Computed values

Ba3SrNb2O9 (barium strontium niobium oxide) [P-3m1, No. 164], (0001)-oriented surface, terminated by half a plane of Sr, with BaO3 beneath by r2SCAN meta-GGA → surface energy per unit area 0.95 J/m2
Sc5As2Se [Pnma, No. 62], (100)-oriented surface, terminated by half a plane of Sc, with 2 As beneath by r2SCAN meta-GGA → vacuum work function 3.13 eV